Computed values

surface reaction AlH(CH₃)₂Cl_ads → AlH(CH₃)₂_ads + Cl_ads on NiAl(110), Al/Ni termination
functional: RPBE//rev-vdW-DF2
activation barrier from the adsorbed reactant: 0.52 eV

antipolar o-ZrO₂ (Pbca) with 3.12% Mg cation substitution compensated by 1.56% vacancies on the O sublattice, lattice-matched to the polar phase's (111) plane under +2% biaxial strain, own minimum-energy orientation, cation disorder from a single Zr₃₁MgO₆₃ SQS
functional: r²SCAN
remark: not checked against measurements
energy relative to the polar Pca21 film: 7.4 meV per formula unit

wurtzite CdSe (P63mc), interstitial W
functional: r²SCAN+rVV10 with HSE06 band edges
remark: a lower state may be missing; spin-orbit coupling matters here, and is left out; less sure for a partly filled d or f shell; an unsure finite-size correction
transition level above valence band (+3/+2): 1.18 eV
transition level below conduction band (+3/+2): 0.40 eV

N occupying the oxygen site in amorphous 2:3:1 In-Ga-Zn oxide, site-averaged
functional: r²SCAN
remark: a learned potential made the glass; not checked against measurements, and a related check on crystals missed; the RPA puts such levels lower in energy
transition level below conduction band (+1/-1): 0.84 eV

amorphous HfO₂ with 6.7 OH/nm², reaction C4H10O3P* + H2O → BuPO3H2 + OH* at a full inhibitor layer of butylphosphonic acid (bound by BuPO3H2 + OH* → PC4H10O3* + H2O; 3.3 per nm²), surface cell area 1.19 nm²
functional: r²SCAN+rVV10
remark: one patch of a glass that a learned potential made; the saddle may be that of another motion
zero-point correction to the transition-state energy (relative to the separated reactants): 0.06 eV

low-density a-InGaZnO₄ (ρ = 5.24 g/cm³), O atom (bonded to 2 Ga and 1 Zn; 3.22 Å from the defect) at an O vacancy (charge 0; the missing O was bonded to 1 Ga and 2 Zn; nearest metals Zn at 1.4 Å, Zn at 1.6 Å, Ga at 1.6 Å, Zn at 3.5 Å and Ga at 3.6 Å)
functional: HSE06 on r²SCAN geometries
remark: such values missed their lab check; a learned potential made the glass
quadrupole coupling C_Q of ¹⁷O: 3.80 MHz

SiH₂I₂(ads) on TaSi₂(10-12) with Si termination
functional: rev-vdW-DF2
remark: some starts fell apart, so it may be short-lived
shortest bond from adsorbate I to surface Ta: 2.97 Å
shortest bond from adsorbate I to surface Si: 3.06 Å
shortest bond from adsorbate Si to surface Si: 2.36 Å
longest I-Si bond length within the adsorbate: 2.92 Å
Si-H bond length within the adsorbate: 1.49 Å

the reaction CHNH* → CNH* + H* on Al-terminated RuAl(100)
functional: harmonic transition-state theory on r²SCAN+rVV10//rev-vdW-DF2
remark: the same calculation in rev-vdW-DF2 missed its lab check on barriers
log10 of the forward rate constant in s⁻¹ (200 °C): 2.9
log10 of the forward rate constant in s⁻¹ (300 °C): 4.6
log10 of the forward rate constant in s⁻¹ (400 °C): 5.8
log10 of the backward rate constant in s⁻¹ (300 °C, per site at unit coverages): 11.7

decomposition of surface-bound SiH₃OH to surface-bound SiH₂OH and hydrogen adatom on Ru(10-11)
functional: harmonic transition-state theory on optB88-vdW//rev-vdW-DF2
remark: the same calculation in rev-vdW-DF2 missed its lab check on barriers; it probably has a faster way to split; no saddle, as the path falls straight to the products; a reactant or product has no intact minimum; further bonds break past the saddle
log10 of the backward rate constant in s⁻¹ (300 °C, per site at unit coverages): 6.4

gas-phase dissociative electron attachment e⁻ + Ru(CO)3(tBu-dad) → Ru(CO)2(tBu-dad)⁻ + CO, tBu-dad: 1,4-di-tert-butyl-1,4-diazabutadiene
functional: PBE0-D3(BJ)//ωB97X-D3(BJ)
remark: not checked against measurements
thermochemical threshold energy at 0 K: -0.13 eV

(0001)-oriented β-Si₃N₄ surface exposing 6.0 Si-H sites/nm² and 6.0 NH sites/nm², reaction N-H* + RuO4 → N-RuO3(OH)*, surface cell area 1.50 nm²
functional: r²SCAN+rVV10
length of the new H-O bond in the product: 0.97 Å
length of the new Ru-N bond in the product: 2.08 Å

decomposition of surface-bound BHCl₂ to surface-bound BHCl and chlorine adatom on Ni(111)
functional: harmonic transition-state theory on rev-vdW-DF2
remark: this method missed its lab check on barriers
log10 of the forward rate constant in s⁻¹ (200 °C): 11.8
log10 of the forward rate constant in s⁻¹ (300 °C): 12.0
log10 of the forward rate constant in s⁻¹ (400 °C): 12.1
log10 of the backward rate constant in s⁻¹ (300 °C, per site at unit coverages): 5.7
log10 of the reaction probability per collision from the gas (300 °C): 0.0